Simulation summary

- HfTi₂Re (space group Immm, No. 71): PBEsol volume 17 A^3/atom